Simulation summary

formula, symmetry, system, method, remark, W_sep(with Ru) − W_sep(pure) per Ru atom for rigid cleavage [eV], maximum traction under rigid separation (estimated at the r2SCAN peak-traction opening) [GPa], "peak traction change Δσ_max/σ_max,0 relative to the pure crystal (estimated at the r²SCAN peak opening) [%]"
copper, Fm-3m, "(111) cleavage through a layer of substitutional Ru on Cu sites, Γ_Ru = 6.03 nm⁻² (1 per 3 primitive 2D cells), cell charge q = 0, cleaved between atomic planes spaced by 2.06 Å", RPBE on rescaled r2SCAN geometries, not checked against measurements; may be of another magnetic state, 0.28, 20.1, 16.2